{"formula": "hexagonal LaBr3", "sg": "P63/m", "case": "interstitial H", "xc": "the study of a defect in HSE06 (on r2SCAN+rVV10's structures)", "interstitial H donor level below the CBM (HSE06) [eV]": 1.72, "HSE06 defect acceptor level above the VBM [eV]": 2.94, "deepest defect transition level measured from the nearer of the VBM and CBM (HSE06) [eV]": 1.72}